Simulation summary

| Crystal | Symmetry | System | Method | Result |
|---|---|---|---|---|
| SiS | Cmc21 | - | QSGW | calculated electronic band gap 1.73 eV |
| Ta<sub>2</sub>AlO<sub>6</sub> | No. 136 | gap: HSE06, wavelength: 589, thickness: 500 | r²SCAN | calculated Kane energy at the minimum direct band gap 0.08 eV |